Compound	System	Theory	Remark	Result
α-cristobalite SiO2(101) slab bearing 4.9 single silanols (≡Si-OH) per square nanometer of surface	band of the skeletal bend at CH bonded to two C and Hf (the lower in wavenumber of 2 such; 2 modes per cell) at the reacting site after the step O-H* + HfCp(NMe2)3 → O-Hf(C5H5)(NMe2)2* + HNMe2, 1.6 nm² supercell	GGA-PBEsol	not checked against measurements; the product may have lower forms; rough, from few k-points	infrared intensity (per cell, summed over both in-plane directions) 0.8 km/mol
Si(111):H with one H on every atop site	band of the antisymmetric deformation of CH3 bonded to Si (6 modes per cell) at the reacting site after the step Si-H* + SiMe3(NMe2) → Si-SiMe3* + HNMe2, 1.2 nm² supercell	rev-vdW-DF2	not checked against measurements; the product may have lower forms	infrared intensity (per cell, field normal to the surface) 3.5 km/mol